Computed values

We ran DFT (PBEsol) on Fe9Ge in C2/m (+0.8% uniaxial deformation along [001]) and found that its spin polarisation in the vicinity of the Fermi level is -5.35 %, its maximum local spin moment is 2.407 Bohr magnetons, its strain energy E_s is 0.776 meV atom⁻¹ and its uniaxial stress (tension positive) is 2.566 GPa. When YCoRuGe2 in I-4m2 is calculated with OFR2, the mean atomic volume is 16.4 Å^3/atom.